[DFT-r2SCAN] CoRh₄ZnGa₂ (space group P4/mmm): absorption cross section per unit volume of a small sphere in water from 400 to 700 nm = 14 μm²/μm³, absorption cross section per unit volume of a small sphere in water from 700 to 1350 nm = 4.7 μm²/μm³
[DFT-r2SCAN] FePd2Zn (space group P4/mmm): absorption cross section per unit volume of a small sphere in water from 400 to 700 nm = 16 μm²/μm³, absorption cross section per unit volume of a small sphere in water from 700 to 1350 nm = 5.2 μm²/μm³
[DFT-r2SCAN] YScPd2Al4 (space group Amm2): absorption cross section per unit volume of a small sphere in water from 400 to 700 nm = 19 μm²/μm³, absorption cross section per unit volume of a small sphere in water from 700 to 1350 nm = 5.3 μm²/μm³
[DFT-r2SCAN] WPd₁₂In₃ (space group P4/mmm): absorption cross section per unit volume of a small sphere in water from 400 to 700 nm = 13 μm²/μm³, absorption cross section per unit volume of a small sphere in water from 700 to 1350 nm = 2.9 μm²/μm³